orthorhombic TiVSi4 (Amm2) by MACE-MPA-0 (machine-learned potential) → lowest optical phonon at the zone centre (negative if imaginary) 150.0 cm⁻¹
tetragonal LiMnPO4(100) (I-4), film thickness 4.8 Å by DFT (PBEsol) → surface energy 0.41 J/m2
CuAl2-type AgIn2 by DFT (PBEsol) → density of states within about 0.4 eV of the Fermi level 0.401 states/eV per atom
hexagonal ScHfSi (P63/mmc), neutral vacant Hf site (VHf), calculated in a cell of 36 atoms by DFT (PBEsol) → mean outward shift of the defect site's first shell of neighbours -0.022 Å, largest shift of a host atom 0.335 Å
monoclinic Sn2PtS3Se3 (Cm), 2D sheet, 1 monolayer by r²SCAN+rVV10 → formation energy -0.44 eV/atom
HfSn3S8 (P-3m1), sheet, 1 layer by rev-vdW-DF2 → ionization potential 7.13 eV
monoclinic RuIr(100) (C2/m), film thickness 13.2 Å by DFT (PBEsol) → work function 5.38 eV
monoclinic Li2VO2F(100) (C2/m), film thickness 8.8 Å by DFT (PBE) (remark: doubtful: it includes the strain energy of another functional's geometry) → surface energy 1.83 J/m2
tetragonal HfZrSi2O8 (I-4m2), neutral vacant O site (VO) (site 1 of 2), vs. pure elements, 36 atoms/cell by vdW-DF-cx (remark: doubtful: it includes the strain energy of another functional's geometry) → formation energy 5.99 eV
orthorhombic Fe4Ni(010) (Fmmm), film thickness 5.9 Å by DFT (PBEsol) → mean distance to the nearest neighbour 2.403 Å, distance between the film's outermost nuclei 3.953 Å, shortest distance between two atoms 2.358 Å
tetragonal GeHf3O8 (P-4m2), neutral vacant Hf site (VHf) (site 2 of 2), calculated in a cell of 24 atoms by WC → net spin moment of the cell 2 μB, largest spin moment on one atom 0.351 μB
orthorhombic TiWO5(100) (Pmn21), film thickness 9.5 Å by revPBE → theoretical band gap 1.16 eV
orthorhombic HfZrTiN3 (Imm2), neutral vacant Hf site (VHf), vs. pure elements, 30 atoms/cell by r²SCAN+SOC (remark: doubtful: it includes the strain energy of another functional's geometry) → formation energy 2.19 eV
rhombohedral B2AsSb(11-20) (R3m), film thickness 8.9 Å by HSE06@PBE → theoretical band gap 0.95 eV
hexagonal PdNiSi (P-62m) by DFT (PBE) → volume 12.8 Å³/atom
RuNi2Cu2 (C2/m) by DFT (PBEsol) → volume 11.5 Å³/atom